Computed values

| compound | symmetry | system | functional | remark | result |
|---|---|---|---|---|---|
| Al2 In1 N5 Sc2 | C2/m, no. 12 | +2% biaxial (001) strain at constant perpendicular cell length | r2SCAN+D3(BJ)-ATM | - | average ε$_∞$ 7.160; long-wavelength refractive index n$_∞$ averaged over polarisation directions 2.676 |
| Fe2 Mn1 Ni1 | I4/mmm, no. 139 | - | DFT-PBEsol | doubtful | elastic modulus C$_{12}$ 190.0 GPa; elastic modulus C$_{13}$ 129.8 GPa; elastic modulus C$_{33}$ 269.2 GPa; elastic modulus C$_{44}$ 163.9 GPa; largest on-site spin moment 2.247 μ_B; ν$_H$ 0.236 |
| Cs2CaCdBr6 | Fm-3m | - | mBEEF | - | mean atomic volume 37 Å^3/atom |
| Hf3 In1 N1 | Pm$\bar{3}$m, no. 221 | - | vdW-DF-cx | - | minimum optical phonon frequency ω$_{min}$ at the Γ point (imaginary modes negative) 93.35 cm-1 |
| ordered AuCd$_{0.5}$Zn$_{0.5}$ | P4/mmm, no. 123 | - | DFT (LDA) | doubtful | ⟨v$_F$⟩ 13.15 10⁵ m/s |
| Sc2 Se3 | P2$_1$/m, no. 11 | - | PET-MAD-S 1.6+D3(BJ) (machine-learned potential) | - | ΔH$_f$ -2.0 eV per atom |
| Ag1 Cd1 I3 | C2/m, no. 12 | - | SevenNet-0+D3(BJ) (machine-learned potential) | without LO-TO splitting | highest Γ-point phonon frequency 147 cm-1 |
| ScIn3S6 | R3 | - | DFT-PBEsol | - | mean atomic volume 22 Å^3/atom |